Calculated properties

formula; space group; method; remark; result
Er₂HoTe₆Tl₃; C2/m; HSE06; 4f levels left out; calculated band gap 0.96 eV
Au₄Mg₂Sn; C2/m; r2SCAN; -; "mean Bader basin volume (Mg) 5.8 Å³; mean Bader basin volume (Au) 24.5 Å³; mean Bader basin volume (Sn) 19.8 Å³"
CaGePt; P2₁/c; r2SCAN; -; "interband ε2 (0.5 eV) 19; interband ε2 (0.75 eV) 23; interband ε2 (1 eV) 27; interband ε2 (1.25 eV) 31; interband ε2 (1.5 eV) 28; interband ε2 (2 eV) 17"
BaCaO₆Ti₂; Amm2; r2SCAN; -; "energy above hull 31 meV/atom; cohesive energy 6.45 eV/atom; density 4.82 g/cm³"
O₈P₂SnTl₂; P3̄; r²SCAN shifted to the HSE06 gap; -; "refractive index at 589 nm (across c) 1.84; refractive index at 589 nm (along c) 1.83"
Cd3(AsO4)2; P-1; r2SCAN; -; "hole mass (at 16° from the normal to the ab plane) 2.1 m_e; hole mass (at 14° from b) 3.1 m_e; hole mass (at 19° from the normal to the bc plane) 9.0 m_e"
CaO₆RhRu; P3̄1c; r²SCAN shifted to the HSE06 gap; -; "refractive index at 589 nm (across c) 1.83; refractive index at 589 nm (along c) 3.74"
BrCuLaNb₂O₇; P4/mmm; r²SCAN+U; -; formation energy -2.72 eV per atom
Ba₂PPd₃; Pmm2; r2SCAN; -; "permittivity at 633 nm (ε1) 4.9; permittivity at 633 nm (ε2) 11"
F₇Li₂Pa; C2/c; r2SCAN; -; electron mass (at 11° from c) 39 m_e
Ca2Ag2Si; C2/c; r2SCAN; -; "interband ε2 (0.5 eV) 27; interband ε2 (0.75 eV) 29; interband ε2 (1 eV) 39; interband ε2 (1.25 eV) 36; interband ε2 (1.5 eV) 31; interband ε2 (2 eV) 18"
Ir₅MgSc₄; P4/mmm; r2SCAN; -; "permittivity at 633 nm (ε1) -9.6; permittivity at 633 nm (ε2) 14"
B₄GaNa₃O₉; P2₁/m; r2SCAN; -; formation energy -2.45 eV per atom
Fe₂Ge₂Sc; Pbcm; r2SCAN; -; volume 14.5 Å³ per atom
GdTi2O5; Pbam; HSE06; -; "sizes of the largest moments within atomic spheres (Gd) 6.89 μB; sizes of the largest moments within atomic spheres (Ti) 0.61 μB"
PdAuF6; P-1; r2SCAN; -; "hole mass (at 15° from [01−1]) 0.68 m_e; hole mass (at 11° from [011]) 6.2 m_e"